MS-PBEl run on intermetallic Y3Au2Ag in P4/mmm finished: E_f = -0.78 eV per atom
r²SCAN run on ordered BeZnSe0.5Te1.5 in Cm finished: E_f = -0.58 eV per atom
PET-MAD-S 1.6 (machine-learned potential) run on intermetallic Sr2In in I4/mmm finished: E_f = -0.39 eV per atom
GGA-PBEsol run on sodium cadmium arsenide (NaCdAs) in P-6m2 finished: E_f = -0.24 eV per atom
GGA-PBEsol run on Al1 As2 Ga2 P1 in Cm finished: E_f = -0.38 eV per atom
PET-OMat-S (machine-learned potential) run on vanadium chromium boride (VCr3B2) in Fmm2 finished: E_f = -0.43 eV per atom
r2SCAN+rVV10 run on ordered SnS1.5Se0.5 in Pmn21 (remark: doubtful: it includes the strain energy of another functional's geometry) finished: E_f = -0.56 eV per atom
GGA-PBEsol run on intermetallic LiYAuTl in F-43m finished: E_f = -0.57 eV per atom
r2SCAN+D3(BJ)-ATM run on ordered SnS0.5Se1.5 in C2 finished: E_f = -0.41 eV per atom
HSE06+D3(BJ) run on Al2Sn4O11 in P-1 finished: E_f = -2.08 eV per atom
LDA+SOC run on TaCu2 in I4/mmm (remark: doubtful: it includes the strain energy of another functional's geometry) finished: E_f = 0.11 eV per atom
GGA-PBEsol run on TiNi2Pt2 in C2/m finished: E_f = -0.53 eV per atom